{"formula": "the reaction Ru(C2H5)Cp(CO)2* → Ru(C2H5)Cp(CO)* + CO* on Ru(0001)", "xc": "rev-vdW-DF2", "remark": "this method missed its lab check", "intrinsic activation energy of the surface step, from the adsorbed reactant [eV]": 0.13, "transition-state energy referenced to the vapor-phase reactant [eV]": -2.68}
{"formula": "MoO2(C2H4)Br* → MoO2Br* + C2H4* on Mo(110)", "xc": "r2SCAN+rVV10//rev-vdW-DF2", "remark": "the same calculation in rev-vdW-DF2 missed its lab check", "intrinsic activation energy of the surface step, from the adsorbed reactant [eV]": 0.56}
{"formula": "NH3* dissociation to NH2* + H* on CH2CHCH2/Rh(111) with 2.0 CH2CHCH2 species/nm²", "case": "surface cell area 1.01 nm²", "xc": "r2SCAN+rVV10//rev-vdW-DF2", "remark": "the same calculation in rev-vdW-DF2 missed its lab check on clean surfaces' barriers; the slab's lower magnetic state isn't used", "intrinsic activation energy of the surface step, from the adsorbed reactant [eV]": 1.33, "reverse activation energy relative to the separately adsorbed products [eV]": 1.43, "transition-state energy referenced to the vapor-phase reactant [eV]": 0.31, "transition-state destabilization relative to the clean surface, both energies referenced to the gas (positive = less stable) [eV]": 0.19}